First-principles data

We ran r²SCAN+U on Nb₂O₃Ti [P4/mmm] and found that its E_f is -2.40 eV/atom.
When O₅SnTi₂ [P2₁/c] is calculated with r²SCAN+rVV10, the E_f is -2.87 eV/atom.
We ran r²SCAN on ZnZr₂ [I4/mmm] and found that its E_f is -0.20 eV/atom.
We ran r²SCAN on CaHf₅Pd [P2₁/m] and found that its E_f is 0.01 eV/atom.
We ran r²SCAN on ZnZrO3 [R3m] and found that its E_f is -2.75 eV/atom.
We ran r²SCAN+rVV10 on FeIn₂SSe₃ [P6₃/mmc] and found that its E_f is -0.57 eV/atom.
When Al₂La₂MnO₉Sr [P4/nmm] is calculated with HSE, the E_f is -3.06 eV/atom.
When CuMgNi₂O₄ [C2/m] is calculated with r²SCAN+U, the E_f is -1.56 eV/atom.
When CoMn₂Ni₂Si [C2/m] is calculated with r²SCAN, the E_f is -0.34 eV/atom.
We ran r²SCAN+rVV10 on SSc₂Te₂ [P2₁/m] and found that its E_f is -1.63 eV/atom.
When CdZnSi2As4 [I-4] is calculated with HSE, the E_f is -0.22 eV/atom.
When CInMg₂ [Cm] is calculated with r²SCAN, the E_f is -0.05 eV/atom.
We ran r²SCAN on strontium fluorotitanate [R3̄m] and found that its E_f is -3.93 eV/atom.
When Pb3CdZn2O6(OH)6 [P21/c] is calculated with r²SCAN+rVV10, the E_f is -1.21 eV/atom.
We ran r²SCAN+U on TiGeO2 [Pmmn] and found that its E_f is -2.24 eV/atom.
When MgPbRb₆S₁₂Sc₄ [P1̄] is calculated with HSE, the E_f is -1.57 eV/atom.